First-principles data

Crystal & Symmetry & System & Method & Remark & Result \\
\hline
Fe2Pd6Cu & Fmmm & - & r²SCAN & metallic, and in good metals electrons carry most of the heat & bulk over shear modulus 3.15; longitudinal sound speed 4.86 km/s; transverse sound speed 2.29 km/s; mean sound speed 2.58 km/s; Debye temperature 318 K; minimum lattice thermal conductivity 0.90 W/(m K) \\
Th6AsP2S3 & C2/m & - & r²SCAN & - & absorption of a small sphere in water (400 to 700 nm) 34 μm²/μm³; absorption of a small sphere in water (700 to 1350 nm) 5.7 μm²/μm³ \\
HfZnIn & P63/mmc & - & r²SCAN & - & elastic constant (C11) 190 GPa; elastic constant (C12) 78.9 GPa; elastic constant (C13) 67.2 GPa; elastic constant (C33) 189 GPa; elastic constant (C44) 81.7 GPa \\
C6N3S2F8 & P-1 & - & r2SCAN+rVV10 & - & theoretical least direct gap 0.95 eV \\
TiCoRuSi & F-43m & - & r²SCAN & - & formation energy -0.74 eV/atom \\
Zn3Se2S & Cc & - & r²SCAN & - & field gradient Vzz (S) 0.53 ×10²¹ V/m²; field gradient's asymmetry (S) 0.25; quadrupole coupling size (S) 0.888 MHz; highest NQR line (S) 0.448 MHz \\
Ni7GaAs2Te2 & I4/mmm & - & r²SCAN & - & states at Fermi level with spin-orbit coupling 0.33 per eV per atom \\
KCdBO3 & P6_3/mmc & - & r2SCAN shifted to the HSE06 gap & - & refractive index at 589 nm (across c) 1.75; refractive index at 589 nm (along c) 1.73 \\
Ta2Co2Pd & P4/mbm & - & r²SCAN & - & plasma frequency 2.86 eV; rms Fermi velocity 3.29 ×10⁵ m/s; resistivity times mean free path 21.3 ×10⁻¹⁶ Ω m²; lowest plasma frequency 2.28 eV; highest plasma frequency 3.76 eV; resistivity times mean free path along best axis 13.8 ×10⁻¹⁶ Ω m² \\
ordered Mg0.5Hg0.5Cl2 & C2/m & - & r2SCAN+rVV10 shifted to the HSE06 gap & - & refractive index at long wavelengths 1.88; electronic permittivity 3.53; refractive index at 589 nm 1.92; birefringence at long wavelengths 0.075; birefringence at 589 nm 0.082; Abbe number 28 \\
Li3ScTi2S6 & P-1 & - & r²SCAN & - & theoretical band gap 0.16 eV \\
NiRhSn & P4/nmm & 119Sn Mössbauer spectrum & r²SCAN & - & isomer shift against CaSnO3 or SnO2 (Sn) 1.48 mm/s; quadrupole splitting (Sn) 0.35 mm/s; field gradient Vzz (Sn) -4.25 ×10²¹ V/m²; field gradient's asymmetry (Sn) 0.00 \\
Ba2Cu(OH)6 & P2_1/c & - & r2SCAN+U & - & electrons per atom (filled shells, H 1s) 0.3; band centre from the valence band top (filled shells, H 1s) -5.52 eV \\
RbF2 & I4/mmm & - & r2SCAN shifted to the HSE06 gap & - & refractive index at 589 nm (across c) 1.37; refractive index at 589 nm (along c) 1.79 \\
Sr2Pd4Ge3Bi & P-4m2 & - & r²SCAN & - & bulk modulus 88 GPa \\
Cr3AlC2 & P6_3/mmc & - & r²SCAN & - & nearest neighbours (Cr–C) 1.97 Å; nearest neighbours (Cr–Al) 2.74 Å \\